Computed values

At the r2SCAN+rVV10 level, a surface O atom (bonded to 2 Hf, and to Sn of the adsorbate; 0.1 Å above the adsorbate-free surface's top heavy atom) beside the adsorbed product of the step Sn(NMe2)4 → Sn(NMe2)3* + NMe2* on bare monoclinic HfO2(-111) (coverage 0.76 per nm²) (remark: the product may have lower forms) shows a shortest O–Hf bond length of 2.11 angstrom, a longest O-Hf bond distance of 2.18 angstrom and a surface–adsorbate O–Sn bond length of 1.98 angstrom.